conversion of Ru(acac)2(CO)2* to co-adsorbed Ru(acac)(CO)2* and acac* on Ru(10-15) covered beforehand with 5.9 NH per nm², 1.69 nm² cell, acac: acetylacetonate by RPBE//rev-vdW-DF2 (remark: the layer rearranges into a higher form than its reference, and a lower one may exist; the search may have missed a lower arrangement of the layer; the clean surface was searched harder than the layer; DFT didn't follow the whole path; the clean surface's value is doubtful; it binds differently on the clean surface) → coverage-induced shift of the transition-state energy from its clean-surface value, both relative to the gas phase 1.30 eV
reaction Rh(hfac)(CO)2* → Rh(CF3C(O)CC(CF3)O)(CO)2* + H* on Rh(111) precovered with 11.4 Al per nm², 1.57 nm² cell, hfac: hexafluoroacetylacetonate by optB88-vdW//rev-vdW-DF2 (remark: the same calculation in rev-vdW-DF2 missed its lab check on clean surfaces' barriers; the layer has a lower arrangement that the search missed; the surface itself rearranges; the layer rearranges into a higher form than its reference, and a lower one may exist; the search may have missed a lower arrangement of the layer; it binds differently on the clean surface) → coverage-induced shift of the transition-state energy from its clean-surface value, both relative to the gas phase -1.36 eV
CHC* → CH* + C* on N-precovered Ir(111) (5.8 N/nm²), slab area 1.03 × 10⁻¹⁴ cm² per cell by r2SCAN+rVV10//rev-vdW-DF2 (remark: the same calculation in rev-vdW-DF2 missed its lab check on clean surfaces' barriers; the clean surface's value is doubtful) → coverage-induced shift of the transition-state energy from its clean-surface value, both relative to the gas phase 1.78 eV